DFT results

1. ordered Ag7Sn0.5Ge0.5 (#38), neutral interstitial O atom, 32-atom cell, from the pure elements: MACE-MPA-0 (machine-learned potential) E_form -0.9 eV
2. Ba4SrAu2O8 (I4/mmm), neutral Sr-on-Ba antisite, 30-atom cell, from the pure elements: MACE-MPA-0 (machine-learned potential) E_form -0.3 eV
3. V3P (#223), neutral P-site vacancy, 32-atom cell, V-rich: r²SCAN E_form 3.5 eV
4. ordered Cd0.625Zn0.375S0.875Te0.125 (#8), neutral interstitial O atom, 32-atom cell, from the pure elements: MACE-MPA-0+D3(BJ) (machine-learned potential) E_form -0.5 eV
5. CoNiCu (P4mm), neutral Cu-on-Co antisite (next to 4 Co, 4 Cu and 4 Ni), 54-atom cell, from the pure elements: GGA-PBEsol E_form 0.1 eV
6. MgHgS2 (R-3m), neutral Mg vacancy, 28-atom cell, from the pure elements: LDA (remark: doubtful: it includes the strain energy of another functional's geometry) E_form 5.9 eV
7. La8SbP3Te4 (#166), neutral Te-site vacancy (site 1 of 2), 32-atom cell, from the pure elements: r²SCAN E_form 4.2 eV
8. ordered Si0.5Sn0.5 (#25), neutral interstitial O atom, 24-atom cell, Si-rich: GGA-PBEsol E_form -3.3 eV
9. GaB4P4Sb (Imm2), neutral B vacancy (site 3 of 4), 50-atom cell, from the pure elements: r²SCAN E_form 3.1 eV
10. Y3Pd2Si3 (#11), neutral Si-site vacancy (4-fold site), 32-atom cell, from the pure elements: r²SCAN E_form 2.2 eV
11. In4GaN5 (Imm2), neutral H interstitial, 30-atom cell, from the pure elements: GGA-PBEsol E_form 0.5 eV
12. Ta2Nb2W7Mo (P3m1), neutral W vacancy (next to 4 Ta and 4 W), 36-atom cell, from the pure elements: r²SCAN+SOC (remark: doubtful: it includes the strain energy of another functional's geometry) E_form 4.2 eV